DFT results

transition-state theory on r²SCAN+rVV10 predicts that the reaction O-H* + ZrCl4 → O-ZrCl3* + HCl at a full inhibitor layer of (dimethylamino)trimethylsilane (bound by SiMe3(NMe2) + H* → SiC3H9* + C2H7N; 2.5 per nm²) on amorphous HfO$_{2}$ with 6.7 OH/nm² (in-plane cell area 1.19 nm², pressure of the gas 10 Pa) (remark: not checked against measurements; one patch of a glass that a learned potential made; with estimated vibrations) has a log10 of the net rate per site in s⁻¹ at 150 °C, for this reaction in the absence of competing ones of 1.8, a log10 of the net rate per site in s⁻¹ at 250 °C, for this reaction in the absence of competing ones of 1.2 and a log10 of the net rate per site in s⁻¹ at 350 °C, for this reaction in the absence of competing ones of 0.7.